Computed values

Compound; Symmetry; Method; Remark; Energy of mixing from Si and Sn in the P43212 structure [meV/atom]
monoclinic Sn11Si; C2, monoclinic; BEEF-vdW; doubtful: it includes the strain energy of another functional's geometry; 37.89